First-principles data

[PBEsol] α-cristobalite SiO2(101) with 4.9 single silanols per nm², band of the antisymmetric N-C stretch of CH3 bonded to N (mixed with the rock of CH3 bonded to N; the lower in wavenumber of 2 such; one mode per cell) at the reacting site after the step O-H* + HfCp(NMe2)3 → O-Hf(C5H5)(NMe2)2* + HNMe2, 1.6 nm² cell (remark: the product may have lower forms): average length of the stretching bonds = 1.463 Å